Eliashberg theory (on r2SCAN's linear response, with PBEsol's spin-orbit correction) gives Sn3Sb4 (space group R-3m) (spin-orbit: if heavy) a superconducting Tc within the isotropic approximation to Eliashberg theory of 1.5 K, a superconducting transition temperature from anisotropic Eliashberg theory in r2SCAN, including any correction for spin-orbit coupling of 1.4 K, an electron-phonon coupling constant λ of 0.61, an ω_log (r2SCAN, with any SOC correction) of 8.3 meV, a r2SCAN electronic specific heat coefficient γ, including any spin-orbit correction of 7.94 mJ/(mol K²) and an intrinsic London penetration depth from r²SCAN, with any correction for spin-orbit coupling of 65 nm. the Boltzmann equation for a metal (on r2SCAN's electron-phonon coupling, with PBEsol's spin-orbit correction) predicts that tetragonal GeSbZr (space group P4/nmm, No. 129) (spin-orbit: if heavy) has a ρph(300 K) from r2SCAN with any SOC correction of 24.60 μΩ·cm, an electrical resistivity due to phonon scattering at room temperature along the least resistive direction of 18.30 μΩ·cm, a resistivity anisotropy ρ_max/ρ_min of 4.31, a r2SCAN electron mean free path at room temperature, including any spin-orbit correction of 8.5 nm, a r2SCAN Drude scattering time τ of electrons at room temperature, including any SOC correction of 10.6 fs and an electrical resistivity of a square nanowire 8 nm wide at room temperature (r2SCAN, with any SOC correction) of 39.2 μΩ·cm. derived from AMSET without the carriers' screening of phonons (r2SCAN's bands fitted to HSE06's, with spin-orbit coupling), and from the phonons' Boltzmann equation (r2SCAN+rVV10) gives rhombohedral CdGaSbTe (space group R3m, No. 160) a maximum n-type thermoelectric figure of merit at room temperature using the computed κL of 0.0313. HSE06 predicts that Mg2InN (space group Cmcm) has a net spin moment of 0.00 Bohr magnetons per atom.